Simulation summary

RPBE//rev-vdW-DF2 run on reaction O2* → 2 O* on Ru(0001) precovered with 2.9 tmm per nm², 1.02 nm² cell, tmm: trimethylenemethane (remark: an adsorbed state may be short-lived; no saddle, as the path falls straight to the products; the top lies below the separated reactants or products) finished: barrier along the proposed path, relative to the adsorbed reactant = -0.12 eV
optB88-vdW//rev-vdW-DF2 run on loss of one H atom from adsorbed SiH2Br2 to the surface, forming SiHBr2* and H*, on Si-terminated TiSi2 (C54) (111) (remark: the same calculation in rev-vdW-DF2 missed its lab check; no saddle, as the path falls straight to the products; the top lies below the separated reactants or products) finished: barrier along the proposed path, relative to the adsorbed reactant = -0.04 eV, maximum energy along the proposed reaction path, relative to the gas-phase reactant = -0.59 eV
optB88-vdW//rev-vdW-DF2 run on CH3C(O)NCH(ads) → CH3C(O)NC(ads) + H(ads) on the Ir(111) surface (remark: the same calculation in rev-vdW-DF2 missed its lab check; no saddle, as the path falls straight to the products) finished: barrier along the proposed path, relative to the adsorbed reactant = 0.54 eV
optB88-vdW//rev-vdW-DF2 run on the reaction AlH3Cl* → AlH3* + Cl* on Al/Ni-terminated NiAl(110) (remark: the same calculation in rev-vdW-DF2 missed its lab check; no saddle was found on the path; the top lies below the separated reactants or products) finished: barrier along the proposed path, relative to the adsorbed reactant = 0.54 eV
rev-vdW-DF2 run on Ni(PF3)4* → Ni(PF3)3* + PF3* on Ni-terminated δ-Ni2Si(100) (lattice parameters b < a < c) (remark: this method missed its lab check; the barrier may be too low, as DFT didn't follow the whole path; no saddle, as the path falls straight to the products; a reactant or product has no intact minimum; the top lies below the separated reactants or products) finished: barrier along the proposed path, relative to the adsorbed reactant = -0.02 eV, maximum energy along the proposed reaction path, relative to the gas-phase reactant = -0.59 eV
RPBE//rev-vdW-DF2 run on the reaction AlH2* → AlH* + H* on Al-terminated γ-TiAl(110) (remark: no saddle was found on the path) finished: barrier along the proposed path, relative to the adsorbed reactant = 0.12 eV
optB88-vdW//rev-vdW-DF2 run on Ni(CO)* dissociation to Ni* + CO* over Si-terminated NiSi2(111) (remark: the same calculation in rev-vdW-DF2 missed its lab check; no saddle was found on the path) finished: barrier along the proposed path, relative to the adsorbed reactant = 1.30 eV
optB88-vdW//rev-vdW-DF2 run on reaction TaCp(CO)* → Ta(CO)* + (Cp)* on N-terminated ε-TaN(10-11) (remark: the same calculation in rev-vdW-DF2 missed its lab check; no saddle, and the path may rise further) finished: barrier along the proposed path, relative to the adsorbed reactant = 1.52 eV
RPBE//rev-vdW-DF2 run on reaction Rh(MeCp)(chd)* → Rh(chd)* + (MeCp)* on Rh(211), chd: 1,3-cyclohexadiene (remark: no saddle, as the path falls straight to the products) finished: barrier along the proposed path, relative to the adsorbed reactant = 0.03 eV, maximum energy along the proposed reaction path, relative to the gas-phase reactant = -0.04 eV
RPBE//rev-vdW-DF2 run on MoO2(NH)Cl2* → MoO2(HCl)NCl* on the Mo/N-terminated β-Mo2N(001) surface (remark: no saddle was found on the path; the top lies below the separated reactants or products) finished: barrier along the proposed path, relative to the adsorbed reactant = 1.16 eV
r2SCAN+rVV10//rev-vdW-DF2 run on the reaction SiFI2* → SiI2* + F* on Ni/Si-terminated NiSi(111) (remark: the same calculation in rev-vdW-DF2 missed its lab check; no saddle was found on the path) finished: barrier along the proposed path, relative to the adsorbed reactant = 0.53 eV
r2SCAN+rVV10//rev-vdW-DF2 run on the reaction BHF2* → BF2* + H* on Mo(111) (remark: the same calculation in rev-vdW-DF2 missed its lab check; no saddle was found on the path) finished: barrier along the proposed path, relative to the adsorbed reactant = 0.06 eV, maximum energy along the proposed reaction path, relative to the gas-phase reactant = -1.39 eV